First-principles data

An O atom (neighbours Ga at 1.92 Å (which has 4 O), Zn at 1.97 Å (4 O), In at 2.13 Å (5 O), Zn at 2.25 Å (5 O); 2.48 Å from the defect) at an O vacancy (charge 0; the missing O was bonded to 3 In and 1 Ga; nearest metals Ga at 1.8 Å, In at 2.0 Å, In at 2.3 Å, In at 2.6 Å and Ga at 3.6 Å) in non-crystalline InGaZnO4 was studied in LAK on r2SCAN geometries (remark: such values missed their lab check; a learned potential made the glass; it may ionize in a larger cell), where its quadrupole coupling C_Q of ¹⁷O equals 1.91 MHz and its field-gradient asymmetry η equals 0.55.
Within transition-state theory on PBEsol with r2SCAN+rVV10's prefactor, an adsorbed Mo monomer on a pseudomorphic Pt double layer on Ru(0001) (remark: not checked against measurements; the adatom is metastable, as it's lower once it enters or rearranges the surface; functionals disagree on its spin; the added element's arrangement is assumed; only a scale, as the barrier is under 3 kT) is found to have a rate per path of hopping in the easiest direction (400 °C) of 1.4e+11 s⁻¹.